compound & system & theory & remark & result \\
\hline
acidic Si–O hydrolysis (cluster: Si(OSiH$_3$)(OH)$_2$-OSiH$_3$, model for: SiO$_2$, etchant: aq. H$_3$O⁺) & 3 additional explicit waters, etchant concentration 1 mol/L, associative mechanism, alternative to the lowest-energy path located & r²SCAN-D4/SMD//B3LYP-D4 & this method missed its lab check; probably too high, as the hydronium must stay beside the bond & Gibbs energy barrier at 25 °C (largest rise from the reactants or any minimum reached first) 83.7 kJ/mol \\
aqueous Si–H oxidation of Si(OH)$_3$-H with H$_2$O$_2$ as the oxidant & 1 M etchant, 3 extra explicit solvent waters, competing path to the lowest found, oxidation in multiple steps & PBE0-D3(BJ)/SMD//B3LYP-D4 & this method missed its lab check & Gibbs energy barrier at 25 °C (largest rise from the reactants or any minimum reached first) 107.9 kJ/mol \\
the aqueous cleavage of the Si-C bond of Si(OH)3-CH2SiH3 (a cluster model of SiC or SiCO) by HF & 4 further explicit waters, etchant at 1 mol/L, an alternative to the lowest path found, associative path & r²SCAN-D4/SMD//B3LYP-D4 & this method missed its lab check & Gibbs energy barrier at 25 °C (largest rise from the reactants or any minimum reached first) 152.1 kJ/mol \\
aqueous cleavage of the Si-H bond of Si(OSiH3)3-H (a cluster model of silicon's native oxide) by water (helped by H3PO4) & explicit solvation by 3 further H2O, 1 mol dm⁻³ etchant, by an associative mechanism & LC-ωPBE-D3(BJ)/SMD//B3LYP-D4 & this method missed its lab check & Gibbs energy barrier at 25 °C (largest rise from the reactants or any minimum reached first) 108.3 kJ/mol; log10 of the Eyring rate per bond in s⁻¹ (25 °C, 1 mol/L of etchant) -6.2 \\
the aqueous cleavage of the Si-O bond of Si(OSiH3)2F-OSiH3 (a cluster model of SiO2) by water (helped by H3PO4) & 3 further explicit waters, etchant at 1 mol/L, associative path & LC-ωPBE-D3(BJ)/SMD//B3LYP-D4 & this method missed its lab check & Gibbs energy barrier at 25 °C (largest rise from the reactants or any minimum reached first) 61.4 kJ/mol; log10 of the Eyring rate per bond in s⁻¹ (25 °C, 1 mol/L of etchant) 2.0 \\
the aqueous cleavage of the Ge-Ge bond of Ge(GeH3)(OH)2-GeH3 (a cluster model of germanium) by HF & 3 further explicit waters, etchant at 1 mol/L, an alternative to the lowest path found, direct path with no adduct & ωB97M-V/SMD//B3LYP-D4 & this method missed its lab check; ωB97M-V's barriers for Ge and SiGe are far above those from measured etch rates & Gibbs energy barrier at 25 °C (largest rise from the reactants or any minimum reached first) 134.9 kJ/mol \\
F⁻ attack on a Ti(OH)$_2$F-OTi(OH)$_3$ cluster representing TiO$_2$ with Ti–O bond rupture in aqueous medium & 3 extra explicit H2O, [etchant] = 1 M, incoming ligand coordinates to the metal first & PBE0-D3(BJ)/SMD//B3LYP-D4 & this method missed its lab check; the metal has fewer neighbors than in many solids, so may react far more easily than its film; the metal may hold too few waters; ωB97M-V's barriers on metals are below measured ones; forms with a further bridge, which can be much lower, were left out & Gibbs energy barrier at 25 °C (largest rise from the reactants or any minimum reached first) 41.9 kJ/mol; log10 of the Eyring rate per bond in s⁻¹ (25 °C, 1 mol/L of etchant) 5.4 \\
aqueous oxidation of the Si-Si bond of Si(OH)-Si at a corner of a ten-atom cage cut from silicon and capped with H, as on a (111) face (a cluster model of silicon) by HO2⁻ & 3 extra explicit H2O, [etchant] = 1 M, multistep oxidation pathway & LC-ωPBE-D3(BJ)/SMD//B3LYP-D4 & this method missed its lab check & Gibbs energy barrier at 25 °C (largest rise from the reactants or any minimum reached first) 51.0 kJ/mol; log10 of the Eyring rate per bond in s⁻¹ (25 °C, 1 mol/L of etchant) 3.9 \\
aqueous oxidation of the Si-Si bond of SiH(SiH3)2-SiH3 (a cluster model of silicon) by H2O2 with F⁻ & nonconcerted oxidation, 3 additional explicit H₂O, 1 M preformed etchant complex & ωB97M-V/C-PCM//B3LYP-D4 & this method missed its lab check & Gibbs energy barrier at 25 °C (largest rise from the reactants or any minimum reached first) 104.9 kJ/mol; log10 of the Eyring rate per bond in s⁻¹ (25 °C, 1 mol/L of preassociated etchant) -5.6 \\
hydrolytic cleavage of the gallium–oxygen bond of the Ga$_2$O$_3$ model compound Ga(OH)$_2$(H$_2$O)-OGa(OH)$_2$(H$_2$O) facilitated by aqueous NH$_3$ & explicit solvation by 3 extra waters, 1 molar etchant, hydrolytic mechanism & r²SCAN-D4/SMD//B3LYP-D4 & this method missed its lab check; the metal has fewer neighbors than in many solids, so may react far more easily than its film; the metal may hold too few waters; ωB97M-V's barriers on metals are below measured ones; forms with a further bridge, which can be much lower, were left out & Gibbs energy barrier at 25 °C (largest rise from the reactants or any minimum reached first) 26.4 kJ/mol; log10 of the Eyring rate per bond in s⁻¹ (25 °C, 1 mol/L of etchant) 8.2 \\
the aqueous oxidation of the Si-H bond of Si(OH)-H on an edge of a ten-atom cage cut from silicon and capped with H, as on a (100) face (a cluster model of silicon) by peracetic acid & 3 further explicit waters, etchant at 1 mol/L, multistep oxidation & ωB97M-V/SMD//B3LYP-D4 & this method missed its lab check & Gibbs energy barrier at 25 °C (largest rise from the reactants or any minimum reached first) 96.2 kJ/mol; log10 of the Eyring rate per bond in s⁻¹ (25 °C, 1 mol/L of etchant) -4.1; log10 of the second-order Eyring rate constant per bond in L mol⁻¹ s⁻¹ (25 °C, dilute limit) -4.1 \\
the aqueous cleavage of the Si-Si bond of SiF-Si under the dimer of a nine-atom cage cut from Si(100) and capped with H (a cluster model of silicon) by HF & 3 further explicit waters, etchant at 1 mol/L, associative path & r²SCAN-D4/SMD//B3LYP-D4 & this method missed its lab check & Gibbs energy barrier at 25 °C (largest rise from the reactants or any minimum reached first) 82.2 kJ/mol; log10 of the Eyring rate per bond in s⁻¹ (25 °C, 1 mol/L of etchant) -1.6 \\
Si-Cl bond breaking in Si(OH)$_3$-Cl (etch species: HF$_2$⁻, solvent: water) & 3 added explicit waters, c(etchant) = 1 mol/L, direct no-adduct path instead of the lowest path located & ωB97M-V/SMD//B3LYP-D4 & this method missed its lab check & Gibbs energy barrier at 25 °C (largest rise from the reactants or any minimum reached first) 32.6 kJ/mol \\
the aqueous cleavage of the Ge-Si bond of GeH(OH)2-SiH3 (a cluster model of SiGe) by F⁻ & 3 further explicit waters, etchant at 1 mol/L, associative path & r²SCAN-D4/SMD//B3LYP-D4 & this method missed its lab check; ωB97M-V's barriers for Ge and SiGe are far above those from measured etch rates & Gibbs energy barrier at 25 °C (largest rise from the reactants or any minimum reached first) 123.9 kJ/mol; log10 of the Eyring rate per bond in s⁻¹ (25 °C, 1 mol/L of etchant) -8.9 \\
attack of HF on Si(OH)$_3$-OHf(OH)$_3$ (a cluster representing hafnium silicate) that breaks the Si–O bond in water & explicit solvation by 3 further H2O, 1 mol dm⁻³ etchant, by an associative mechanism & r²SCAN-D4/SMD//B3LYP-D4 & this method missed its lab check; the metal has fewer neighbors than in many solids, so may react far more easily than its film; the metal may hold too few waters; forms with a further bridge, which can be much lower, were left out & Gibbs energy barrier at 25 °C (largest rise from the reactants or any minimum reached first) 53.7 kJ/mol; log10 of the Eyring rate per bond in s⁻¹ (25 °C, 1 mol/L of etchant) 3.4 \\
hydrolysis of the Ga–P bond in the GaP cluster model Ga(OH)$_2$(H$_2$O)-PH$_2$ by H2O in aqueous solution & +4 explicit H2O, pure H2O, hydrolysis & ωB97M-V/SMD//B3LYP-D4 & this method missed its lab check; the metal has fewer neighbors than in many solids, so may react far more easily than its film; the metal may hold too few waters; ωB97M-V's barriers on metals are below measured ones & Gibbs energy barrier at 25 °C (largest rise from the reactants or any minimum reached first) 74.8 kJ/mol; log10 of the Eyring rate per bond in s⁻¹ (25 °C, in pure water) -0.3 \\